zinc blende InP [F4̄3m], hydrogen interstitial paired with a silicon-on-indium substitution, charge +1, spin 1/2, about C3v symmetry, nucleus: In with 4 P at 2.55 to 2.56 Å, 6.23 Å from the atom with the most spin, mean of 3 alike by DD-PBE0 on HSE06 geometries (remark: this charge is never the stable one) => N↑ − N↓ in the atom's Voronoi cell 0.005 electrons
beta-Si₃N₄, selenium-on-nitrogen substitution, charge -2, spin 1/2, on the N site with 3 Si at a mean 1.74 Å, about C1 symmetry, nucleus: Si with 4 N at 1.71 to 1.74 Å, 3.02 Å from the atom with the most spin by DD-PBE0 on HSE06 geometries (remark: this charge is never the stable one) => N↑ − N↓ in the atom's Voronoi cell 0.017 electrons
4H-SiC, sulfur-on-carbon substitution paired with a sulfur-on-carbon substitution, 4H polytype, charge +1, spin 1/2, on the hexagonal site of C and the quasi-cubic site of C, about Cs symmetry, nucleus: Si with 4 C at 1.88 to 1.89 Å, 2.71 Å from the atom with the most spin by PBEsol on HSE06 geometries => N↑ − N↓ in the atom's Voronoi cell 0.046 electrons
diamond cubic Si [Fd3̄m], tellurium on a lattice site paired with gold on a lattice site, charge +1, spin 1, about C3v symmetry, nucleus: Si with 4 Si at 2.34 to 2.36 Å, 3.86 Å from the atom with the most spin, mean of 6 alike by r²SCAN on HSE06 geometries (remark: the ground state is unsure) => N↑ − N↓ in the atom's Voronoi cell 0.039 electrons
monoclinic ZrO2 [P21/c], Sc on Zr's site next to Y on Zr's site, charge -1, spin 1/2, about C1 symmetry, nucleus: Sc with 7 O at 2.08 to 2.28 Å, part of the defect, 2.15 Å from the atom with the most spin by DD-PBE0 on HSE06 geometries (remark: this charge is never the stable one) => N↑ − N↓ in the atom's Voronoi cell -0.011 electrons
β-Ga₂O₃, indium-on-gallium substitution paired with an iron-on-gallium substitution, charge +1, spin 2, on the Ga site with 6 O at a mean 2.00 Å and the Ga site with 6 O at a mean 2.00 Å, about C1 symmetry, nucleus: Fe with 6 O at 1.82 to 2.10 Å, part of the defect and with the most spin by r²SCAN on HSE06 geometries (remark: the ground state is unsure) => N↑ − N↓ in the atom's Voronoi cell 3.449 electrons
monoclinic HfO2 [P21/c], La on Hf's site next to Si on Hf's site, charge 0, spin 1/2, about C1 symmetry, nucleus: La with 7 O at 2.22 to 2.60 Å, part of the defect, 4.41 Å from the atom with the most spin by PBEsol on HSE06 geometries (remark: a lower, rearranged state exists) => N↑ − N↓ in the atom's Voronoi cell 0.008 electrons
HfSiO4 [I41/amd], Ti on Hf's site next to a vacancy of Si, charge -1, spin 1/2, about C2v symmetry, nucleus: Hf with 8 O at 2.12 to 2.18 Å, 2.14 Å from the atom with the most spin by DFT-HSE06 => N↑ − N↓ in the atom's Voronoi cell -0.014 electrons, spin-up minus spin-down p occupation in the atom's PAW sphere -0.001 electrons, d-orbital spin population in the atom's PAW sphere -0.016 electrons